First-principles data

- InAlO3 [R-3]: G0W0@r2SCAN, with spin-orbit coupling where it matters, at 300 K DOS mass of holes m_dh from G0W0 quasiparticle bands 8.20 mₑ
- wurtzite gallium(III) antimonide [No. 186]: G0W0@r2SCAN, with spin-orbit coupling where it matters, at 300 K DOS mass of holes m_dh from G0W0 quasiparticle bands 0.21 mₑ
- Ga2GeTe [I-42d], start: r²SCAN, carriers: holes: G0W0@r2SCAN, with spin-orbit coupling where it matters, at 300 K DOS mass of holes m_dh from G0W0 quasiparticle bands 0.29 mₑ
- Lu₂Zr₄O₁₁ [No. 8], start: r²SCAN, carriers: holes: G0W0@r2SCAN, with spin-orbit coupling where it matters, at 300 K DOS mass of holes m_dh from G0W0 quasiparticle bands 3.05 mₑ
- ordered BaIn₁.₅Ga₀.₅P₂ [No. 156], start: r²SCAN, carriers: holes: G0W0@r2SCAN, with spin-orbit coupling where it matters, at 300 K DOS mass of holes m_dh from G0W0 quasiparticle bands 0.24 mₑ
- MgAl₂BiSbTe [No. 156], start: r²SCAN, carriers: holes: G0W0@r2SCAN, with spin-orbit coupling where it matters, at 300 K DOS mass of holes m_dh from G0W0 quasiparticle bands 0.37 mₑ
- ordered Ge₀.₂₅Si₀.₇₅C [No. 31]: G0W0@r2SCAN, with spin-orbit coupling where it matters, at 300 K DOS mass of holes m_dh from G0W0 quasiparticle bands 1.45 mₑ
- Tl₂Si₂O₅ [No. 60], start: r²SCAN, carriers: holes: G0W0@r2SCAN, with spin-orbit coupling where it matters, at 300 K DOS mass of holes m_dh from G0W0 quasiparticle bands 1.18 mₑ
- 6H-SiC [P63mc]: G0W0@r2SCAN, with spin-orbit coupling where it matters, at 300 K DOS mass of holes m_dh from G0W0 quasiparticle bands 2.02 mₑ
- ZnSnP2 [Pmc21], start: r²SCAN, carriers: holes: G0W0@r2SCAN, with spin-orbit coupling where it matters, at 300 K DOS mass of holes m_dh from G0W0 quasiparticle bands 0.62 mₑ
- zinc silicon diarsenide (ZnSiAs₂) [No. 112], start: r²SCAN, carriers: holes: G0W0@r2SCAN, with spin-orbit coupling where it matters, at 300 K DOS mass of holes m_dh from G0W0 quasiparticle bands 0.33 mₑ